Calculated properties

amorphous HfO2 with 6.7 OH per nm², H2O adsorbed on a full inhibitor layer of butanethiol (bound by BuSH + OH* → C4H9S* + H2O; 3.3 per nm²), 1.19 nm² cell by HSE06-D3(BJ)//r²SCAN+rVV10 (remark: r2SCAN+rVV10 missed its lab check on layers' densities and losses; one patch of a glass that a learned potential made) -> adsorption energy of the intact molecule, negative when bound -0.55 eV
clean W(110) surface, Mo(CO)6 adsorbed on a full inhibitor layer of benzaldehyde (bound by benzaldehyde → C7H5O* + ½ H2; 2.0 per nm²), less one molecule per cell,, surface cell area 1.48 nm² by optB88-vdW//r²SCAN+rVV10 (remark: not checked against measurements; the adsorbed molecule has taken so much charge that it has all but reacted) -> adsorption energy of the intact molecule, negative when bound -4.43 eV
Si-CH3-terminated amorphous SiO2 (4.1 groups per nm²), HfCl4 adsorbed, surface cell area 1.45 nm² by r²SCAN+rVV10 (remark: not checked against measurements; one patch of a glass that a learned potential made; the slab may have a lower form) -> adsorption energy of the intact molecule, negative when bound -0.93 eV
clean Mo(110) surface, tricarbonyl(trimethylenemethane)ruthenium adsorbed on a full inhibitor layer of bis(dimethylamino)dimethylsilane (bound by SiMe2(NMe2)2 → SiC6H17N2* + ½ H2; 2.0 per nm²), surface cell area 1.54 nm² by rev-vdW-DF2//r²SCAN+rVV10 (remark: not checked against measurements; it binds more strongly between the inhibitors) -> adsorption energy of the intact molecule, negative when bound -0.38 eV
bare TiN(100), (1-ethyl-1,4-cyclohexadiene)(ethylbenzene)ruthenium adsorbed on a full inhibitor layer of acetylacetone (enol) (bound by Hacac → C5H7O2* + ½ H2; 3.4 per nm²), less one molecule per cell,, 1.78 nm² cell by rev-vdW-DF2//r²SCAN+rVV10 (remark: not checked against measurements; its electronic state is in doubt) -> adsorption energy of the intact molecule, negative when bound -0.60 eV
amorphous Si3N4 surface with 4.3 NH2 nm⁻² and 4.3 NH nm⁻², (cyclopentadienyl)tris(dimethylamido)hafnium adsorbed on a full inhibitor layer of 2,2,6,6-tetramethyl-3,5-heptanedione (enol) (bound by Hthd + NH2* → C11H19O2* + NH3; 1.7 per nm²), surface cell area 1.16 nm² by r²SCAN+rVV10 (remark: not checked against measurements; one patch of a glass that a learned potential made; the slab has a lower form) -> adsorption energy of the intact molecule, negative when bound -0.74 eV
clean Ru(0001) surface, RuO4 adsorbed on a full inhibitor layer of thiophene (bound by thiophene → C4H4S*; 2.5 per nm²), surface cell area 1.57 nm² by r²SCAN+rVV10 (remark: not checked against measurements) -> adsorption energy of the intact molecule, negative when bound -3.00 eV
amorphous Al2O3 film surface with an areal OH density of 7.2/nm², MoO2Cl2 adsorbed on a full inhibitor layer of 1-octanethiol (bound by OctSH + OH* → C8H17S* + H2O; 4.5 per nm²), surface cell area 1.11 nm² by r²SCAN+rVV10 (remark: not checked against measurements; one patch of a glass that a learned potential made; the slab has a lower form) -> adsorption energy of the intact molecule, negative when bound -0.40 eV
bare Cu(111), RuO4 adsorbed on a full inhibitor layer of hexafluoroacetylacetone (enol) (bound by Hhfac → C5HO2F6* + ½ H2; 2.7 per nm²), less one molecule per cell,, 1.48 nm² cell by optB88-vdW//r²SCAN+rVV10 (remark: not checked against measurements) -> adsorption energy of the intact molecule, negative when bound -2.82 eV
H/Si(100)-(2×1) at one H per dimer atom, MoCl5 adsorbed on a full inhibitor layer of butylphosphonic acid (bound by BuPO3H2 + H* → PC4H10O3* + H2; 5.1 per nm²), less one molecule per cell,, surface cell area 1.18 nm² by HSE06-D3(BJ)//r²SCAN+rVV10 (remark: not checked against measurements; its electronic state is in doubt) -> adsorption energy of the intact molecule, negative when bound -0.66 eV
AlN(0001), with NH2 on three in four of the top Al atoms and NH3 on the rest, carrying the product of N-H* + Mo(NtBu)2(NMe2)2 → N-Mo(NtBu)2(NMe2)* + HNMe2, H2 adsorbed, 1.00 nm² cell by r²SCAN+rVV10 (remark: not checked against measurements; the polar slab has an unscreened field; the precursor's own reaction is doubtful) -> adsorption energy of the intact molecule, negative when bound -0.10 eV
native oxide of Co metal (wurtzite CoO(0001) model, 5.7 bridging OH groups per nm²), tetrakis(dimethylamido)hafnium adsorbed on a full inhibitor layer of acetylacetone (enol) (bound by Hacac + OH* → C5H7O2* + H2O; 2.8 per nm²), surface cell area 1.40 nm² by optB88-vdW//r²SCAN+rVV10 (remark: not checked against measurements; this method nearly closes the oxide's gap) -> adsorption energy of the intact molecule, negative when bound -0.94 eV